compound & space group & functional & result \\
\hline
Ca-Sc-Au-Ga compound Ca$_{2}$ScAu$_{4}$Ga$_{3}$ & P$\bar{4}$m2 & DFT (r2SCAN) & atomic volume 21 Å³/atom \\
La2Rh2AsPO2 & P4mm & DFT (r2SCAN) & V$_{zz}$ at the P nucleus -2.36 ×10²¹ V/m²; η of the EFG at P 0.00; V$_{zz}$ at the O nucleus 0.96 ×10²¹ V/m²; η of the EFG at O 0.07; magnitude of C$_{Q}$(O) 0.592 MHz; maximum oxygen nuclear quadrupole resonance (NQR) frequency 0.177 MHz \\
barium titanium telluride (Ba$_{2}$TiTe$_{4}$) & P2$_{1}$/m & r2SCAN+rVV10 & effective mass of electrons 1.80 mₑ \\
magnesium chromium hydride (Mg$_{3}$CrH$_{8}$) & P2$_{1}$2$_{1}$2$_{1}$ & DFT (r2SCAN) & n(Cr 3d) per atom summed over filled states 6.0; band center ε_3d − E$_{VBM}$ of occupied Cr states -1.70 eV; n(H 1s) per atom summed over filled states 1.4; band center ε_1s − E$_{VBM}$ of occupied H states -4.82 eV \\
V-Cr-Ir compound VCrIr$_{2}$ & P4/mmm & DFT (r2SCAN) & DOS at the Fermi level (SOC included) 0.66 per eV per atom; cohesive energy per atom with spin-orbit coupling (SOC) 5.63 eV/atom \\
silver platinum indium oxide (AgPtInO$_{4}$) & Imma & DFT (r2SCAN) & computed energy gap 0.9 eV \\
LaSeF & P6$_{3}$/mmc & DFT (r2SCAN) & shear modulus of elasticity 45.0 GPa; tensile modulus 115 GPa; Poisson's ratio ν 0.28; density 6.18 g/cc; hydrostatic bulk modulus 82.8 GPa; Ranganathan–Ostoja-Starzewski anisotropy index 0.14 \\
potassium mercury fluoride (K$_{6}$Hg$_{3}$F$_{14}$) & P3 & DFT (r2SCAN) & minimum Hg–F interatomic distance 2.08 Å; minimum K–F interatomic distance 2.55 Å \\
(Cl$_{2}$)(AsF$_{6}$) & C2/m & r2SCAN+rVV10 shifted to the HSE06 gap & computed offset of the absorption onset above the band gap 0.07 eV; direct absorption edge (α = 10 μm⁻¹) 2.18 eV; direct optical absorption coefficient α at λ = 589 nm 2.9 per μm; η$_{max}$ of an ideal 0.5 μm thick solar cell (direct transitions only) 19.1 % \\
La-Fe compound La$_{2}$Fe$_{7}$ & R$\bar{3}$m & DFT (r2SCAN) & shortest Fe–Fe distance 2.49 Å; minimum La–Fe interatomic distance 3.03 Å \\
Mn-Fe-Ru compound MnFe$_{2}$Ru & F$\bar{4}$3m & DFT (r2SCAN) & Mn 3d PDOS at E$_{F}$ (states/eV/Mn atom) 0.53; Fe 3d PDOS at E$_{F}$ (states/eV/Fe atom) 0.59; Ru 4d PDOS at E$_{F}$ (states/eV/Ru atom) 0.62 \\
actinium neptunium oxide (Ac$_{2}$NpO$_{5}$) & C2/c & r2SCAN+U & n(Ac 6d) per atom summed over filled states 1.1; band center ε_6d − E$_{VBM}$ of occupied Ac states -3.57 eV; n(Ac 5f) per atom summed over filled states 0.4; band center ε_5f − E$_{VBM}$ of occupied Ac states -2.98 eV; n(Np 6d) per atom summed over filled states 1.4; band center ε_6d − E$_{VBM}$ of occupied Np states -3.91 eV \\